DFT results

At the r2SCAN-L level, cubic AgRhCuSi (No. 216) shows a ΔH_f of -0.01 eV per atom.

According to PBEsol, monoclinic InHOSe (No. 11) has a ΔH_f of -0.96 eV per atom.

According to rev-vdW-DF2, tetragonal BaAl2Zn2 (No. 139) has a ΔH_f of -0.30 eV per atom.

According to LDA, tetragonal Cu2CrS4 (No. 121) (remark: doubtful: it includes the strain energy of another functional's geometry) has a ΔH_f of -0.46 eV per atom.

At the r²SCAN level, CdPb5S2Se4 (P1) shows a ΔH_f of -0.67 eV per atom.

At the MACE-MPA-0 (machine-learned potential) level, tetragonal Cs3AuI2 (No. 139) shows a ΔH_f of -1.23 eV per atom.

At the SevenNet-l3i5 (machine-learned potential) level, monoclinic Sn2Bi2Te5 (No. 8) shows a ΔH_f of -0.23 eV per atom.

At the HSE06 level, orthorhombic KNa2AuO2 (No. 58) shows a ΔH_f of -1.07 eV per atom.

According to r²SCAN, TiCu2Al3 (P4/mmm) has a ΔH_f of -0.31 eV per atom.

According to PBEsol+D3, triclinic Ag2GaBTeSe3 (No. 1) has a ΔH_f of -0.17 eV per atom.

According to PBEsol, CaNb2Pt2 (I4/mmm) has a ΔH_f of -0.36 eV per atom.

At the r2SCAN+SOC level, orthorhombic TiNbW2N4 (No. 38) shows a ΔH_f of -0.99 eV per atom.